Simulation summary

Cu2ZnSnSe2S2 (Fmm2)
functional: r²SCAN+rVV10
density: 5.24 g/cm³
energy above competing phases: 23 meV/atom
cohesive energy: 3.63 eV/atom